Computed values

formula & space group & functional & bulk modulus [GPa] \\
\hline
ZrTi2N3 & Immm & r²SCAN & 275 \\
Rh4SnSb3 & Pm & r²SCAN & 147 \\
SrMgO2 & P3121 & r²SCAN & 95 \\
Ti7Ta8PtC16 & P-1 & r²SCAN & 293 \\
UNiOs2 & P4/mmm & r²SCAN & 268 \\
Y2AlS & Cmcm & r²SCAN & 73 \\
K3Cu3P2 & R-3m & r2SCAN+rVV10 & 33 \\
Zr5Si3N & P63/mcm & r²SCAN & 158 \\